Simulation summary

Be8CaN6 (space group C2/m) was studied in r²SCANh, where its formation enthalpy equals -1.19 eV atom⁻¹.
Within r²SCAN, Co6OsAl (space group P-6m2) is found to have a formation enthalpy of 0.06 eV atom⁻¹.
ZnMgSe2 (space group Pmn21) was studied in r²SCAN+rVV10, where its formation enthalpy equals -1.13 eV atom⁻¹.
Within r²SCAN, AlNaGe2P4 (space group Pc) is found to have a formation enthalpy of -0.23 eV atom⁻¹.
MnP-type PdSi (space group Pnma) was studied in r²SCAN, where its formation enthalpy equals -0.51 eV atom⁻¹. In experiments on PdSi (Pnma), the formation enthalpy is -54 kJ/mol.
W2TiZrN5 (space group R3m) was studied in r²SCAN, where its formation enthalpy equals -0.96 eV atom⁻¹.
Cs8TaMo3O16 (space group P-1) was studied in r²SCAN+U, where its formation enthalpy equals -2.22 eV atom⁻¹.
Ga3NiCu4Te8 (space group P-4) was studied in r²SCAN, where its formation enthalpy equals -0.28 eV atom⁻¹.
Mo5Nb7In4O24 (space group Amm2) was studied in r²SCAN, where its formation enthalpy equals -2.18 eV atom⁻¹.
Within r²SCAN+U, Fe15In(CO3)16 (space group P-1) is found to have a formation enthalpy of -1.59 eV atom⁻¹.
Within r²SCAN, Bi4Pb3Ni2 (space group Pmn21) is found to have a formation enthalpy of 0.02 eV atom⁻¹.
Within r²SCAN+rVV10, Li6MgTe4 (space group Cmcm) is found to have a formation enthalpy of -1.13 eV atom⁻¹.
Within r²SCAN, Zr6Pb2C5 (space group P-3m1) is found to have a formation enthalpy of -0.83 eV atom⁻¹.
Within r²SCAN, Ba3GeO (space group Pnma) is found to have a formation enthalpy of -1.52 eV atom⁻¹.
Within r²SCAN, Be2Fe (space group Fd-3m) is found to have a formation enthalpy of -0.23 eV atom⁻¹.
Within rev-vdW-DF2, BiSn5Se6 (space group P-1) is found to have a formation enthalpy of -0.41 eV atom⁻¹.
Within r²SCAN, NiSi4B28As30 (space group R3m) is found to have a formation enthalpy of -0.08 eV atom⁻¹.
Within r²SCAN, YLiO2 (space group R-3m) is found to have a formation enthalpy of -3.06 eV atom⁻¹.
AlMgAgS3 (space group Cc) was studied in r²SCAN+rVV10, where its formation enthalpy equals -1.13 eV atom⁻¹.
Within r²SCAN+rVV10, Hg2Zn2TeSe3 (space group C2) is found to have a formation enthalpy of -0.47 eV atom⁻¹.
Lu2Ge2O7 (space group C2/m) was studied in r²SCAN, where its formation enthalpy equals -2.81 eV atom⁻¹.
Al4RhF15 (space group R32) was studied in r²SCAN, where its formation enthalpy equals -3.45 eV atom⁻¹.
Co5W (space group P63/mmc) was studied in r²SCAN, where its formation enthalpy equals 0.16 eV atom⁻¹.
Ga4Ni4Si4H (space group R3m) (non-spin-polarized) was studied in r²SCAN, where its formation enthalpy equals -0.18 eV atom⁻¹.